Calculated properties

crystal & space group & case & functional & remark & result \\
\hline
Y- and Mo-codoped o-HfO$_2$ (Pca2₁), Y at 12.5% and Mo at 6.25% of the cation sublattice & - & σ = 0, Hf$_{26}$Y$_4$Mo$_2$O$_{64}$ SQS (one configuration), lowest path found for P reversal of 32 f.u., no constraint on the path & DFT (LDA) & not checked against measurements; the saddle is unconfirmed; its saddle is one of uniform reversal & switching barrier 32.0 meV per formula unit \\
zinc-blende cadmium sulfide & #216 & Au$_{Cd}$ & DD-RSH-CAM & a further charge may be stable; this method missed its lab check & highest stable charge 2 e; lowest stable charge -1 e \\
amorphous indium gallium zinc oxide with an atomic ratio of In:Ga:Zn = 1:4:1 & - & Ga atom (bonded to 3 O and 1 H; to 4 O without the defect; 1.77 Å from the defect) at an O vacancy holding one H (charge +1; as H on metal; the missing O was bonded to 3 Ga; nearest metals Ga at 1.8 Å, Ga at 2.0 Å, Ga at 2.5 Å, Ga at 3.4 Å and In at 3.6 Å) & HSE06 on r2SCAN geometries & such values missed their lab check; a learned potential made the glass & quadrupole coupling C_Q of ⁷¹Ga 28.5 MHz \\
SiH2(NEt2)2 adsorbed on hydroxylated β-Ga2O3(010), with 5.8 terminal OH and 5.8 bridging OH per nm² & - & intact molecule, surface coverage 0.49 nm^-2 & r2SCAN+rVV10 & not checked against measurements; at best metastable, as a reacted form is lower in r2SCAN+rVV10 & adsorption energy (negative if bound) -1.16 eV \\
amorphous SiO$_2$ bearing 4.1 OH groups per square nanometer & - & C atom (in C7H20NSi, which has no bond to the surface; bonded to 3 H and Si; one of 3 alike) of reacted SiMe3(NEt2) (turned into C7H20NSi (with H from the slab, with no bond to the surface)), adsorbate coverage of 0.69 per nm² & r2SCAN ΔSCF on r2SCAN+rVV10 geometries & not checked against measurements; one small patch, and a learned potential made the glass; the surface is metastable, as it has a lower form; other products may be lower & core-level C 1s binding-energy shift (relative to C bonded to 3 H and Si in gaseous SiMe3(NEt2)) 0.47 eV \\
monoclinic GaAl$_7$N$_8$ & #8 & Li$_{Ga}$, alloy with ordered site occupancies & DFT (r2SCAN) & this charge state isn't settled & Bader charge of the Li atom (defect charge +4) 0.85 e \\
gaseous S(OiPr)2 & - & name: diisopropoxosulfur & ωB97M-V//ωB97X-D3(BJ) & - & S 3p share of the orbital emptied by vertical ionization 76 %; O 2p share of the orbital emptied by vertical ionization 15 %; C 2p share of the orbital emptied by vertical ionization 4 %; root-mean-square radius of the orbital emptied by vertical ionization 1.5 Å \\
amorphous indium gallium zinc oxide with an atomic ratio of In:Ga:Zn = 1:3:2 & - & Ga atom (bonded to 4 O at 1.79 to 1.88 Å), undefected host, quenched structure no. 6 & DFT (r2SCAN) & such values missed their lab check; a learned potential made the glass & quadrupole coupling C_Q of ⁷¹Ga 18.9 MHz; field-gradient asymmetry η 0.63 \\
Ga on the As sublattice near the interface of an In$_{0.5}$Ga$_{0.5}$As film pseudomorphic to InP(001) & - & In$_{0.5}$Ga$_{0.5}$As side of interface 1, d = 3.8 Å, NN = 2 Ga + 2 In & hybrid DFT (HSE06) & one site in one model & net spin moment (charge state -1) 1 μB; length of the Ga atom's shortest bond, to Ga (charge state -1) 2.409 Å; intrinsic atomic orbital (IAO) charge of the Ga atom (charge state -1) -0.33 e; largest Hirshfeld spin of one atom, on Ga (charge state -1) 0.23 μB \\
orthorhombic yttrium fluoride & #62 & Si$_{F}$, at the 4c lattice site, which has 3 yttrium and 8 fluorine atoms as neighbours (mean distance 2.63 Å) & DD-RSH-CAM & this charge state isn't settled & distance from the Si atom to its nearest neighbour, F (charge +5) 1.64 Å; displacement of the Si atom from the lattice site (charge +5) 1.85 Å; distance from the Si atom to its nearest neighbour, F (charge +3) 1.72 Å; displacement of the Si atom from the lattice site (charge +3) 1.53 Å; distance from the Si atom to its nearest neighbour, F (charge +1) 1.79 Å; displacement of the Si atom from the lattice site (charge +1) 0.92 Å \\
4H-silicon carbide & - & P$_{Si}$–Ga$_{Si}$ center, 4H polytype, charge 0, Cs symmetry, atom: the defect's P, with 4 C as neighbours & RPBE at r2SCAN's lattice & - & single-atom (Einstein) wavenumber (stiffest axis, with all other atoms held) 531 cm-1 \\
amorphous indium zinc oxide with an atomic In:Zn ratio of 1:5 & - & O atom (bonded to 1 In and 3 Zn; 3.64 Å from the defect) at interstitial H (charge -1; as a hydroxyl; nearest metals Zn at 2.4 Å, Zn at 2.5 Å, Zn at 2.7 Å, Zn at 2.8 Å and In at 2.8 Å) & DFT (r2SCAN) & such values missed their lab check; a learned potential made the glass; it may ionize in a larger cell; metals trap two of the electrons, and in HSE06 such forms are almost never as stable as charge +1; includes a lasting rearrangement of the glass & quadrupole coupling C_Q of ¹⁷O 3.41 MHz; field-gradient asymmetry η 0.73 \\
(100) face of ZnCl$_2$ in the δ phase & - & top Zn atom (originally bonded to 4 Cl) carrying 2 py (py = pyridine), 1.82 nm² supercell & r2SCAN+rVV10 & - & Bader charge of the Zn atom 1.22 e; total Bader charge of the ligands 0.29 e; outward displacement of the Zn atom 1.37 Å; length of the Zn atom's shortest bond to the surface 2.26 Å; number of the Zn atom's remaining bonds to the surface 2 \\
amorphous indium gallium zinc oxide with an atomic ratio of In:Ga:Zn = 2:1:1 & - & In atom (bonded to 6 O; to 5 O without the defect; 3.94 Å from the defect) at an O vacancy with one H 2.6 Å away (charge -1; as H on metal; the missing O was bonded to 1 In, 1 Ga and 2 Zn; the metals nearest to the vacant site are Ga at 1.6 Å, In at 1.7 Å, Zn at 2.2 Å, Zn at 2.3 Å and Zn at 3.6 Å) & LAK on r2SCAN geometries & such values missed their lab check, which had only other elements; a learned potential made the glass; metals trap two of the electrons, and in HSE06 such forms are almost never as stable as charge +1 & quadrupole coupling C_Q of ¹¹⁵In -278 MHz \\
hydroxylated MgO(111), with 13.1 bridging OH per nm² & - & reaction O-H* + ZnEt2 → O-ZnEt* + C2H6 (first ligand exchange), 0.91 nm² cell & transition-state theory on HSE06-D3(BJ)//r2SCAN+rVV10 & r2SCAN+rVV10 missed its lab check on barriers & log10 of the rate constant of crossing the barrier in s⁻¹ (from the adsorbed state, 100 °C) 4.3; log10 of the rate constant of crossing the barrier in s⁻¹ (from the adsorbed state, 200 °C) 6.1; log10 of the rate constant of crossing the barrier in s⁻¹ (from the adsorbed state, 300 °C) 7.2; log10 of the rate constant of crossing the barrier in s⁻¹ (from the adsorbed state, 400 °C) 8.0 \\
zircon-type hafnium silicate & - & P$_{Si}$–P$_{Si}$ center, charge +1, spin 1/2, about C1 symmetry, nucleus: P with 4 O at 1.60 to 1.68 Å, part of the defect and with the most spin & PBEsol on HSE06 geometries & this charge is never the stable one; the isotropic part lacks core polarization; in a test radical the isotropic part was over 25% off the all-electron value & isotropic ³¹P hyperfine coupling a 2774 MHz; axial ³¹P hyperfine coupling b (A∥ = a + 2b) 112 MHz \\
product complex of the gas-phase ligand exchange Rh(Me-amd)(CO)2 + Zn(C2H5)2 → Rh(C2H5)(CO)2 + Zn(Me-amd)(C2H5) & - & singlet; Me-amd: N,N'-dimethylacetamidinate & PBE0-D3(BJ)//ωB97X-D3(BJ) & not checked against measurements & enthalpy at 298 K relative to the separated reactants -109.0 kJ/mol \\
Ge on W's site in amorphous W36Si14N50 & - & mean over sites & RPBE on r2SCAN geometries & not checked against measurements; a learned potential made the glass; the glass settled further at some sites & substitution energy (against bulk Ge and bulk W) 0.93 eV \\
zinc-blende GaAs & F-43m & interstitial Rh, net spin 1 μB at charge 0 and 0 μB at charge -1 & HISS & other motions may carry the capture; one vibration describes it poorly; such barriers missed their lab check, and real ones can be far lower & Marcus capture barrier (hole capture at charge -1) 0.34 eV \\
amorphous phase of ZnSnO$_3$ & - & one Ne atom, at rest in the lowest-energy site of one cell, centered 2.29 Å from the nearest atom of the pristine glass, shortest contact Ne–O 2.41 Å & r2SCAN+rVV10 & a learned potential made the glass & Bader charge of Ne -0.05 e; largest displacement of an atom of the glass 0.20 Å; strain energy of the glass 0.12 eV \\
cubic molybdenum & #229 & Mn-Mn pair (Mn on Mo's site), 108-site supercell, 3.11 Å apart on lattice sites 3.15 Å apart, 4 shared host neighbours, parallel moments & PBEsol on rescaled r2SCAN geometries & the same calculation in r2SCAN missed its lab check on indium's pairs in Cu and Ag; the functionals find different magnetic states & binding energy (positive if they attract) -0.024 eV \\
anosovite-type tantalum(V) nitride & - & Fe$_{i}$ & DD-RSH-CAM & a lower state may be missing; this method missed its lab check on levels & zero phonon line (electron capture at charge +3) 1.55 eV; relaxation energy (electron capture at charge +3) 0.50 eV; mean phonon energy (electron capture at charge +3) 68 meV; lower bound on the Huang Rhys factor (electron capture at charge +3) 7.4; classical barrier to nonradiative capture (electron capture at charge +3) 0.55 eV; emission peak if radiative (electron capture at charge +3) 1.05 eV \\
Langmuir–Hinshelwood step HI* + Cl* → HCl* + I* on the (0001) surface of Ru precovered with 5.9 Cl per nm² & - & supercell area of 1.02 nm² & RPBE//rev-vdW-DF2 & not checked against measurements & reaction energy (each species adsorbed separately) -0.54 eV \\
Y-doped wurtzite AlN with Y on 33.3% of cation sites & - & (0001) film, in-plane biaxial strain +3%, a single quasi-random Al$_{32}$Y$_{16}$N$_{48}$ configuration, best (lowest) unconstrained path found for reversing P in 48 f.u. & HSE06 on r2SCAN+rVV10 geometries & - & calculated band gap (at the transition state) 3.45 eV \\
BPSG with an atomic ratio B:P:Si = 3:2:14 (modeled as Si$_{28}$B$_6$P$_4$O$_{75}$) & - & reaction P=O + H2 → P(H)-OH of one molecule with one P=O bond, at one 1.46 Å bond picked for a low transition state, with the attacked P bonded to O at 1.46, O at 1.55, O at 1.57 and O at 1.57 Å, and the double bond's O to 1 P & rev-vdW-DF2 on r2SCAN+rVV10 geometries & barely checked against measurements; the glass is a bond-switching model; probably about 0.2 eV too low, to judge by coupled cluster on molecules; the highest of 2 saddles; a higher saddle may lie on the way & transition-state energy (relative to the free gas and the empty glass) 1.41 eV; activation barrier (from the molecule's lowest state beside the bond) 1.13 eV \\
otherwise H-covered Ge(001)-2×1 & - & reaction B2H6(g) → BH3* + BH3(g) (dissociative adsorption; one BH3 stays on the Ge atom) at the two atoms of one dimer (bare Ge and bare P), 2.56 nm² cell & rev-vdW-DF2//r2SCAN+rVV10 & r2SCAN+rVV10 missed its lab check on barriers; a lower path may exist; no saddle was found; the path ends above the lowest product, and the step's own rise may be far lower & overall barrier (largest rise from any state to a later one, desorption included) 1.44 eV \\
α-alumina & - & F$_{O}$–Ca$_{Al}$ center, charge +1, spin 1/2, about C1 symmetry, nucleus: Ca with 5 O at 2.07 to 2.30 Å and 1 F at 2.10 Å, part of the defect, 4.06 Å from the atom with the most spin & DD-PBE0 on HSE06 geometries & the isotropic part lacks core polarization & isotropic ⁴³Ca hyperfine coupling a -12.4 MHz; axial ⁴³Ca hyperfine coupling b (A∥ = a + 2b) -3.42 MHz \\
cubic MgZn$_7$Se$_8$ & #216 & Ga$_{Mg}$, chemically ordered alloy, elemental reservoirs (Δμ$_i$ = 0 for all species) & r2SCAN with HSE06 band edges & not checked against measurements & formation energy with Fermi level in mid gap 1.37 eV; most stable charge with Fermi level in mid gap 1 e \\
amorphous indium gallium zinc oxide with an atomic ratio of In:Ga:Zn = 4:2:3 & - & O atom (bonded to 4 In; 3.40 Å from the defect) at an O vacancy holding one H (charge -1; as H on metal; the missing O was bonded to 3 In and 1 Zn; nearest metals In at 2.0 Å, In at 2.0 Å, Zn at 2.3 Å, In at 2.7 Å and Zn at 3.2 Å) & DFT (r2SCAN) & not checked against measurements; a learned potential made the glass; it may ionize in a larger cell; metals trap two of the electrons, and in HSE06 such forms are almost never as stable as charge +1; without the cell's charged background, about 0.2 eV higher per unit of positive charge; with the core hole its sign may differ & initial-state O 1s binding-energy shift (relative to its element's mean in the defect-free film) 0.58 eV; initial-state O 1s binding-energy shift (relative to the same atom without the defect) -0.02 eV \\
amorphous gallium zinc oxide with an atomic Ga:Zn ratio of 1:1 & - & Zn atom (bonded to 4 O; 2.85 Å from the defect) at an O vacancy holding one H (charge +1; as H on metal; the missing O was bonded to 2 Ga and 1 Zn; nearest metals Ga at 1.8 Å, Ga at 1.9 Å, Zn at 2.6 Å, Zn at 2.9 Å and Ga at 3.3 Å) & LAK on r2SCAN geometries & such values missed their lab check; a learned potential made the glass & quadrupole coupling C_Q of ⁶⁷Zn 11.0 MHz \\
reaction Ir(MeCp)(chd)* → Ir(cyclo[C(CH2)CHCHCHCH])(chd)* + H* on Ir(100) & - & chd: 1,3-cyclohexadiene & harmonic transition-state theory on r2SCAN+rVV10//rev-vdW-DF2 & the same calculation in rev-vdW-DF2 missed its lab check on barriers; an adsorbate's ring lies on the surface, and has nearly left its metal & log10 of the forward rate constant in s⁻¹ (200 °C) 6.2; log10 of the forward rate constant in s⁻¹ (300 °C) 7.4; log10 of the forward rate constant in s⁻¹ (400 °C) 8.2; log10 of the backward rate constant in s⁻¹ (300 °C, per site at unit coverages) -8.4 \\
wet-etch step in which aqueous OH⁻ cleaves Si(OH)$_3$-F at the Si-F bond & - & 2 additional explicit water molecules, 1 M etchant, associative mechanism & PBE0-D3(BJ)/SMD//B3LYP-D4 & this method missed its lab check; the change with temperature is unreliable & log10 of the Eyring rate per bond in s⁻¹ (80 °C, 1 mol/L of etchant) 5.0 \\